Calculated properties

When Ni$_{2}$Ge$_{3}$O$_{8}$ [C2/m] is calculated with r2SCAN+U, the average volume per atom is 10.2 A^3/atom. When PtMnF$_{6}$ [R-3] is calculated with r2SCAN+U, the average Mn vibrational frequency ω$_{av}$ is 204 1/cm, the average Pt vibrational frequency ω$_{av}$ is 193 1/cm and the average F vibrational frequency ω$_{av}$ is 317 1/cm. When hole transport in half-Heusler lithium zinc arsenide [F-43m] is calculated with r2SCAN with spin–orbit coupling, the thermoelectric power at 300 K and a carrier density of 1e+18 cm⁻³ is 437 uV/K, the thermoelectric power at 300 K and a carrier density of 1e+19 cm⁻³ is 247 uV/K, the thermoelectric power at 300 K and a carrier density of 1e+20 cm⁻³ is 105 uV/K and the thermoelectric power at 300 K and a carrier density of 1e+21 cm⁻³ is 38 uV/K. When W$_{2}$CrLiO$_{8}$ [C2/c] (for T = 300 K) is calculated with r2SCAN+U, the median mean free path of heat-carrying phonons is 34 nm, the median speed of heat-carrying phonons is 2.8 km s⁻¹ and the median lifetime of heat-carrying phonons is 11 ps. We ran hybrid DFT (HSE06) on BaAl2As2 [P21/c] and found that its electronic dielectric constant is 9.89, its refractive index is 3.14, its optical birefringence is 0.308, its sub-gap reflectivity R is 0.268 and its electronic polarisability is 23.0 Å³ per formula unit. We ran r2SCAN+U on calcite-type FeBO3 [R-3c] (at 300 K) and found that its 3rd-order/2nd-order force ratio in percent for thermal displacements with classical statistics is 13, its 100 × τ$_{4ph}$⁻¹/τ$_{total}$⁻¹ for heat-carrying modes is 4 and its percentage of κ$_{lat}$ carried by phonon coherences is 2. We ran r2SCAN+rVV10 on CdKSb [P4/nmm] (for T = 300 K) and found that its median mean free path of heat-carrying phonons is 16 nm, its median speed of heat-carrying phonons is 1.5 km s⁻¹ and its median lifetime of heat-carrying phonons is 9.1 ps. When electrons in LiSrN [P42/mmc] is calculated with HSE06 with spin–orbit coupling, the thermoelectric power at 900 K and a carrier density of 1e+18 cm⁻³ is -471 uV/K, the thermoelectric power at 900 K and a carrier density of 1e+19 cm⁻³ is -278 uV/K and the thermoelectric power at 900 K and a carrier density of 1e+20 cm⁻³ is -112 uV/K. When hole transport in PdDySb [P6$_{3}$mc] is calculated with hybrid DFT (HSE06), the thermoelectric power at 600 K and a carrier density of 1e+18 cm⁻³ is -5 uV/K, the thermoelectric power at 600 K and a carrier density of 1e+19 cm⁻³ is -2 uV/K and the thermoelectric power at 600 K and a carrier density of 1e+20 cm⁻³ is 21 uV/K. When double perovskite NbCoSr$_{2}$O$_{6}$ [Fm-3m] (for T = 300 K) is calculated with r2SCAN+U, the 3rd-order/2nd-order force ratio in percent for thermal displacements with classical statistics is 13, the 100 × τ$_{4ph}$⁻¹/τ$_{total}$⁻¹ for heat-carrying modes is 19 and the percentage of κ$_{lat}$ carried by phonon coherences is 7. When half-Heusler RhHfSb [F-43m] is calculated with DFT (r2SCAN), the highest polar LO phonon frequency is 236 1/cm. When electrons in Ca2ScGaS5 [Cmc21] is calculated with HSE06 with spin–orbit coupling, the thermoelectric power at 300 K and a carrier density of 1e+18 cm⁻³ is -447 uV/K, the thermoelectric power at 300 K and a carrier density of 1e+19 cm⁻³ is -254 uV/K, the thermoelectric power at 300 K and a carrier density of 1e+20 cm⁻³ is -99 uV/K and the thermoelectric power at 300 K and a carrier density of 1e+21 cm⁻³ is -25 uV/K.